According to r²SCAN, germanium (Fd-3m, #227) (under (110)[1-10] shear, all other stress components relaxed) has an interatomic distance of the Ge-Ge neighbours stretched most by the load at 38.5% strain in shear of 2.517 Å.